Crystal & Space group & System & Method & Result \\
\hline
CsAgTe & P6$_3$/mmc, #194 & - & r2SCAN+rVV10 & density 5.57 g/cm³; energy above competing phases -31 meV/atom; cohesive energy 2.92 eV/atom \\
RbUO$_3$Cl & C2/m, #12 & - & r²SCAN & density 5.09 g/cm³; energy above competing phases 19 meV/atom; cohesive energy 5.58 eV/atom \\
LiMg$_2$In$_2$ & Cmmm, #65 & - & r²SCAN & density 4.40 g/cm³; energy above competing phases 18 meV/atom; cohesive energy 2.17 eV/atom; states at Fermi level 0.33 per eV per atom \\
Li$_5$VO$_2$F$_4$ & P31m, #157 & non-spin-polarized & r2SCAN+U & density 3.32 g/cm³ \\
Cs$_2$RhTlH$_6$ & Fm$\bar{3}$m, #225 & - & r2SCAN+rVV10 & density 5.89 g/cm³; energy above competing phases 41 meV/atom; cohesive energy 2.64 eV/atom \\
Th$_3$RuAl$_3$Si$_2$ & P$\bar{6}$2m, #189 & - & r²SCAN & density 8.16 g/cm³; energy above competing phases 27 meV/atom; cohesive energy 5.59 eV/atom; states at Fermi level 0.52 per eV per atom \\
RbHgGeF$_7$ & Cmcm, #63 & - & r²SCAN & density 4.79 g/cm³; energy above competing phases 100 meV/atom; cohesive energy 3.53 eV/atom \\
Ta$_2$Se & P4/nmm, #129 & - & r²SCAN & density 12.50 g/cm³; energy above competing phases 0 meV/atom; cohesive energy 6.67 eV/atom; states at Fermi level 0.68 per eV per atom \\